formula, symmetry, system, method, remark, result
Fe₂As₂O₇, C2/m, -, PBEsol, -, incompressibility 134 GPa
HfGeO₄, I4̄m2, on the lattice of HfSnO4, LDA, -, calculated E_g^dir 2.192 eV
Sc2Mn3RuSi4, C222, -, PBEsol, doubtful: it relaxed to a cell whose proportions differ from the given one's by over 8%, net magnetic moment μ 0.60 μB per atom
AuAg4Sn, C2/m, -, PBEsol, -, lowest optical-branch frequency at the BZ center (negative for an imaginary mode) 60.29 cm⁻¹
Zn3CdIn2P2N8, P1, -, r²SCAN, -, volume per atom 12.0 Å3/atom
Sr₂Zn₃CdO₆, C2, on the lattice of Ba2Zn3CdO6, evGW0@r2SCAN, -, calculated band gap 2.39 eV
Cs₃FI₂, P3̄m1, on the lattice of Cs3FBr2, DD-r2SCANH, -, calculated band gap 6.54 eV
Sn₂GeSiO₈, Cmmm, -, r2SCAN+rVV10, -, heat of formation -2.10 eV atom⁻¹
TiSiO₄, Cmmm, at 15 GPa, revTPSS, -, volume per atom 8.8 Å3/atom
Na₂OsZnC₆N₆, Fm3̄m, -, r²SCAN, -, onset of the high-absorption region (α ≥ 10/μm) 4.905 eV; power reflection coefficient at 589 nm 8.644 %; refractive index at 589 nm 1.833; 589 nm extinction coefficient 0.000; refractive index at 193 nm 1.205; 193 nm extinction coefficient 0.783
Ga₃P₂As, P6₃mc, -, PBEsol, -, calculated band gap 0.92 eV
Sc₂MnAuC, P4/mmm, at 6 GPa, PBEsol+DMFT, not the ground state, maximum dynamically screened moment of a d shell in the paramagnetic state 2.426 Bohr magnetons; largest instantaneous d-shell magnetic moment 2.891 Bohr magnetons
TaNiIr₂, I4̄m2, -, PBEsol+SOC, -, calculated band gap 0.00 eV
A15 Ta₃Au, -, +0.5% uniaxial strain along [001], LDA, -, electronic DOS in a window of about ±0.2 eV centered on the Fermi energy 1.429 states/eV per atom
SrThI₆, R3̄, -, PET-MAD-S 1.6 (machine-learned potential), -, single-crystal elastic constant C44 8.46 GPa; VRH Poisson's ratio 0.231; longitudinal wave velocity of the polycrystalline aggregate 1.941 km/s; polycrystalline shear wave velocity 1.147 km/s; θ_D from elastic constants 104.4 K
BaCdIn₃, I4̄m2, -1% uniaxial strain along [100], HSE06, -, "electronic DOS in a window of about ±0.2 eV centered on the Fermi energy 0.260 states/eV per atom; strain energy per atom 0.579 meV per atom; σ (uniaxial, tension positive) -0.636 GPa"